At the DFT (r2SCAN) level, a monoclinic Ag2MgF8(010) slab (#14) (F-terminated, with a half-occupied layer of F, AgF, a half-occupied layer of F and Mg beneath) shows a vertical relaxation of surface fluorine (negative towards the centre of the slab) of -0.07 Å.
According to r²SCAN with HSE06 band edges, a vacancy on the zinc sublattice (VZn) in monoclinic silver zinc phosphate (AgZnPO4) (#4) (site at 0.48 0.69 0.17, multiplicity 2, Wyckoff letter a) (remark: further charges may be stable) has a (−1/−2) charge transition level above the VBM of 2.45 eV and a (−1/−2) charge transition level below the CBM of 1.44 eV.
According to DFT (r2SCAN), an orthorhombic Ho2ReB6(041) slab (#55) (B-terminated, with 2 B beneath) has a surface energy γ of 2.43 J/m^2.
According to r²SCAN with HSE06 band edges, a vacancy on the arsenic sublattice (VAs) in orthorhombic Cd2SiAs4 (#62) (Wyckoff site 4c, atomic coordinates 0.1, 0.25, 0.96) (remark: further charges may be stable) has a number of singly occupied orbitals in the +1 charge state of 0.00, a number of singly occupied orbitals in the 0 charge state of 1, a number of singly occupied orbitals in the -1 charge state of 0.00, a number of singly occupied orbitals in the -2 charge state of 1 and a number of singly occupied orbitals in the -3 charge state of 0.00.
According to DFT (r2SCAN), a configurationally random alloy of CuGa0.875B0.125S2 (#122) has a heat of formation of -0.67 eV per atom.
At the r²SCAN+rVV10 level, the (0001) surface of PtSe2 (R-3m) (ending in Se over Pt, Se and Se) shows a vertical relaxation of surface selenium (negative towards the centre of the slab) of -0.02 Å.
According to r²SCAN+rVV10, a neutral vacancy on the gadolinium sublattice (VGd) in tetragonal gadolinium oxybromide (GdOBr) (#129) (gadolinium chemical potential at its upper limit) has an unrelaxed defect formation energy of 14.41 eV and a change in total magnetic moment of 6 Bohr magnetons.
At the r²SCAN with HSE06 band edges level, interstitial Ca in Ca5ZnO6 (C2/m) (remark: further charges may be stable) shows a number of singly occupied orbitals in the +2 charge state of 0.00 and a number of singly occupied orbitals in the +1 charge state of 1.
At the r²SCAN with HSE06 band edges level, Sr vacancy in BaSr4Au2O8 (I4/mmm) (in the growth that favours it most) (remark: further charges may be stable) shows a formation energy with the Fermi level at midgap of 1.73 eV.
At the r²SCAN+rVV10 with HSE06 band edges level, a tellurium antisite on the zinc site (TeZn) in orthorhombic ordered Hg0.25Zn0.75Te (#31) (Wyckoff position 2a at (0, 0.83, 0.5), chemical potentials most favourable to the defect) shows a formation energy with the Fermi level at midgap of 1.65 eV.
According to DFT (r2SCAN), a configurationally random alloy of CuAl0.367Sc0.633O2 (#194) has an average first-neighbour Al–O interatomic distance of 1.94 Å and an average first-neighbour Sc–O interatomic distance of 2.10 Å.
At the DFT (r2SCAN) level, a tetragonal MnNi4(110) slab (#87) (Ni-terminated, with Ni, Ni and Ni beneath) shows a work function of 4.32 eV.
At the DFT (r2SCAN) level, an orthorhombic La2HfVN5(100) slab (#36) (La2HfVN5-terminated, with La2HfVN5 beneath, from the bulk band edges) shows an electron affinity of 2.32 eV.
According to DFT (r2SCAN), electron self-trapping in zinc blende ZnS (remark: no self-trapped carrier was found) has a polaron binding energy of 0.00 eV.
According to r²SCAN+rVV10 with HSE06 band edges, indium-site promethium (PmIn) in cubic ordered In0.75Al0.25As (#215) (at the defect's most favorable μ limit) has a formation energy in the +1 charge state with the Fermi level at the valence band maximum of 2.44 eV and a formation energy in the 0 charge state with the Fermi level at the valence band maximum of 2.02 eV.
In experiments on Zn2Mo3O8 (P63mc), the ionisation energy is 6.3 eV (polycrystalline film, unintentionally n-type). At the r²SCAN+U level, a hexagonal Zn2Mo3O8(11-20) slab (#186) (O-terminated, with a half-occupied layer of O and Mo beneath, from the bulk band edges) shows an IP of 6.01 eV.